DFT results

Crystal; Case; Method; Remark; Result
free-standing HfO2 slab (parent phase: antipolar orthorhombic Pbca, orientation: (211), cation layers: 5); orientation referred to a 10.0 Å × 5.2 Å × 5.0 Å cell, in-plane strain εxx = εyy = -1.5%, uncovered faces; r2SCAN+rVV10; this method missed its lab check; "surface relaxation of the metal-layer spacing d_1,2 compared with the bulk crystal (first layer outermost, mean of both surfaces) 0.5 %; surface relaxation of the metal-layer spacing d_2,3 compared with the bulk crystal (first layer outermost, mean of both surfaces) 0.2 %"
a free-standing (-101) film of 8 cation layers cut from monoclinic (P21/c) ZrO2; with 3 × (O replaced by NH) on each face per 35 Å² cell; r2SCAN+rVV10; not checked against measurements; "surface relaxation of the metal-layer spacing d_1,2 compared with the bulk crystal (first layer outermost, mean of both surfaces) -20.4 %; surface relaxation of the metal-layer spacing d_2,3 compared with the bulk crystal (first layer outermost, mean of both surfaces) 2.1 %; surface relaxation of the metal-layer spacing d_3,4 compared with the bulk crystal (first layer outermost, mean of both surfaces) 1.5 %; surface relaxation of the metal-layer spacing d_4,5 compared with the bulk crystal (first layer outermost, mean of both surfaces) 0.7 %"
a free-standing (111) film of 5 cation layers cut from polar orthorhombic (Pca21) Hf0.5Zr0.5O2; polar axis c, Hf and Zr in alternate planes, 1×2 cell, with 3 × (F⁻ added on the positive face and O replaced by F on the negative face) per 91 Å² cell; r2SCAN+rVV10; not checked against measurements; "bulk-referenced out-of-plane strain between cation planes 1 and 2 (labeled from the face with positive bound polarization charge) -1.0 %; bulk-referenced out-of-plane strain between cation planes 2 and 3 (labeled from the face with positive bound polarization charge) -1.3 %; bulk-referenced out-of-plane strain between cation planes 3 and 4 (labeled from the face with positive bound polarization charge) -0.4 %; bulk-referenced out-of-plane strain between cation planes 4 and 5 (labeled from the face with positive bound polarization charge) -0.3 %"